Within r2SCAN-D4/SMD//B3LYP-D4, the aqueous reaction between Si(OH)3(OBF(OH)) and H2O2 yielding BF(OH)(OOH) plus Si(OH)4 (undissociated molecules at 1 mol/L in pure water, no explicit solvent) (remark: checked against only a few measurements) is found to have a ΔG at 25 °C of 7.6 kJ mol⁻¹.
the reaction H2O + Zn(OH)(TeH)(H2O)2 → Zn(OH)2(H2O)2 + TeH2 in aqueous solution (undissociated molecules at 1 mol/L in pure water, no explicit solvent) was studied in DLPNO-CCSD(T)/CBS//B3LYP-D4 plus ωB97M-V/SMD solvation (remark: checked against only a few measurements), where its ΔG at 25 °C equals 69.2 kJ mol⁻¹.
the reaction HF + Si(OH)3(CH2SiF3) → Si(OH)3(CH3) + SiF4 in aqueous solution (undissociated molecules at 1 mol/L in pure water, no explicit solvent) was studied in ωB97M-V/SMD//B3LYP-D4 (remark: checked against only a few measurements; the continuum hydrates HF too weakly), where its ΔG at 25 °C equals -95.5 kJ mol⁻¹ and its electronic reaction energy equals -86.3 kJ mol⁻¹.
Within DLPNO-CCSD(T)/CBS//B3LYP-D4 plus ωB97M-V/SMD solvation, the aqueous reaction HF + H10F2N4Si4 (SMILES F[Si]1(F)N[SiH2]N[SiH2]N[SiH2]N1) → SiF3(NHSiH2NHSiH2NHSiH2NH2) (undissociated molecules at 1 mol/L in pure water, no explicit solvent) (remark: checked against only a few measurements; the continuum hydrates HF too weakly) is found to have a ΔG at 25 °C of -30.3 kJ mol⁻¹.
the reaction Si(CH3)3(NHSiH3) + H2O2 → Si(CH3)3(OOH) + SiH3(NH2) in aqueous solution (undissociated molecules at 1 mol/L in pure water, no explicit solvent) was studied in r2SCAN-D4/SMD//B3LYP-D4 (remark: checked against only a few measurements), where its ΔG at 25 °C equals -31.2 kJ mol⁻¹.
the reaction HF + Si(OH)3(OGeF3) → Si(OH)4 + GeF4 in aqueous solution (undissociated molecules at 1 mol/L in pure water, no explicit solvent) was studied in PBE0-D3(BJ)/SMD//B3LYP-D4 (remark: checked against only a few measurements; the continuum hydrates HF too weakly), where its ΔG at 25 °C equals -4.8 kJ mol⁻¹.
Within ωB97M-V/SMD//B3LYP-D4, the reaction of In(NH2)2(NH3)(NHIn(NH2)2(NH3)) with HCl in water to yield InCl(NH2)2(NH3) and In(NH2)3(NH3) (undissociated molecules at 1 mol/L in pure water, no explicit solvent) (remark: checked against only a few measurements) is found to have a ΔG at 25 °C of -122.7 kJ mol⁻¹ and an electronic reaction energy of -110.0 kJ mol⁻¹.
the reaction of SiF3(SiH(SiH3)2) with HF in water to yield SiF4 and SiH2(SiH3)2 (undissociated molecules at 1 mol/L in pure water, no explicit solvent) was studied in ωB97M-V/SMD//B3LYP-D4 (remark: checked against only a few measurements; the continuum hydrates HF too weakly), where its ΔG at 25 °C equals -123.1 kJ mol⁻¹ and its electronic reaction energy equals -112.0 kJ mol⁻¹.
the aqueous reaction H2O2 + Si(OH)3(OGeF3) → GeF3(OOH) + Si(OH)4 (undissociated molecules at 1 mol/L in pure water, no explicit solvent) was studied in ωB97M-V/SMD//B3LYP-D4 (remark: checked against only a few measurements), where its ΔG at 25 °C equals 25.6 kJ mol⁻¹ and its electronic reaction energy equals 31.5 kJ mol⁻¹.
Within ωB97M-V/SMD//B3LYP-D4, the reaction SiF3(CH2NH2) + H2O → CH3(NH2) + SiF3(OH) in aqueous solution (undissociated molecules at 1 mol/L in pure water, no explicit solvent) (remark: checked against only a few measurements) is found to have a ΔG at 25 °C of -104.3 kJ mol⁻¹ and an electronic reaction energy of -94.0 kJ mol⁻¹.
Within r2SCAN-D4/SMD//B3LYP-D4, the aqueous process that converts HF + In(OH)2(OInCl2(H2O))(H2O) to InFCl2(H2O) + In(OH)3(H2O) (undissociated molecules at 1 mol/L in pure water, no explicit solvent) (remark: checked against only a few measurements; the continuum hydrates HF too weakly) is found to have a ΔG at 25 °C of 8.1 kJ mol⁻¹.
Within PBE0-D3(BJ)/SMD//B3LYP-D4, the aqueous reaction HF + SiF3(OGa(OH)2(H2O)) → SiF4 + Ga(OH)3(H2O) (undissociated molecules at 1 mol/L in pure water, no explicit solvent) (remark: checked against only a few measurements; the continuum hydrates HF too weakly) is found to have a ΔG at 25 °C of 10.5 kJ mol⁻¹.
Within LC-ωPBE-D3(BJ)/SMD//B3LYP-D4, the aqueous reaction H3PO4 + Ge(OH)3(NHGeF3) → P(O)(OH)2(OGeF3) + Ge(OH)3(NH2) (undissociated molecules at 1 mol/L in pure water, no explicit solvent) (remark: checked against only a few measurements) is found to have a ΔG at 25 °C of 22.8 kJ mol⁻¹.
the aqueous reaction H2O + [SiF3(SiH2BH3)]⁻ → SiF3(OH) + [SiH3(BH3)]⁻ (undissociated molecules at 1 mol/L in pure water, no explicit solvent) was studied in DLPNO-CCSD(T)/CBS//B3LYP-D4 plus ωB97M-V/SMD solvation (remark: checked against only a few measurements), where its ΔG at 25 °C equals -96.4 kJ mol⁻¹.
Within r2SCAN-D4/SMD//B3LYP-D4, the reaction of H3PO4 with Hf(OH)3(OHfF2(OH)) in aqueous solution to form P(O)(OH)2(OHfF2(OH)) and Hf(OH)4 (undissociated molecules at 1 mol/L in pure water, no explicit solvent) (remark: checked against only a few measurements) is found to have a ΔG at 25 °C of -6.3 kJ mol⁻¹.
Within ωB97M-V/C-PCM//B3LYP-D4, the aqueous reaction SiF3(Si(GeH3)3) + H2O → SiF3(OH) + SiH(GeH3)3 (undissociated molecules at 1 mol/L in pure water, no explicit solvent) (remark: checked against only a few measurements) is found to have a ΔG at 25 °C of -112.1 kJ mol⁻¹.